First-principles data

| Crystal | Case | Functional | Remark | Result |
|---|---|---|---|---|
| N-doped Σ7 (321)[-111] symmetric tilt grain boundary in fcc Rh | solute concentration at the boundary of 1 atom/0.81 nm² | DFT-PBEsol | only its sign in r2SCAN was checked against measurements | Δ(2γ_int) per solute atom in the Rice-Wang model, solute in the as-cleaved position (negative = embrittling) -1.26 eV |
| low-cristobalite SiO2 (101) facet terminated by single silanols at 4.9/nm² | surface O atom (bonded to Si, and to Si of the adsorbate; 0.1 Å above the adsorbate-free surface's top heavy atom) beside the adsorbed product of the step O-SiMe2(NMe2)* + H → O-SiMe2* + HNMe2 (earlier: SiMe2(NMe2)2 binds at O-H and loses NMe2 as HNMe2), 0.61 nm⁻² coverage | r2SCAN ΔSCF on r2SCAN+rVV10 geometries | its lab check passed, but had no case like this; the product may have lower forms | O 1s XPS peak position on a binding-energy scale zeroed at the adsorbate-free surface's vacuum level and calibrated with one measured line 537.71 eV; O 1s BE shift from the substrate signal -0.27 eV; ΔBE_initial(O 1s) vs. substrate peak -0.08 eV; O 1s final-state shift vs. the substrate line -0.19 eV |
| amorphous indium-zinc oxide (1:3 In:Zn) | In atom (bonded to 6 O; to 5 O without the defect; 3.85 Å from the defect) at an O vacancy holding one H (charge +1; as H on metal; the missing O was bonded to 1 In and 3 Zn; nearest metals Zn at 1.9 Å, Zn at 2.0 Å, In at 2.3 Å, Zn at 2.4 Å and Zn at 3.1 Å) | HSE06 on r2SCAN geometries | such values missed their lab check, which had only other elements; a learned potential made the glass | QCC C_Q for In-115 281 MHz |
| gaseous NbI5 | name: niobium pentaiodide | ωB97M-V//ωB97X-D3(BJ) | not checked against measurements; far from the other functionals | electron affinity (adiabatic) 3.86 eV |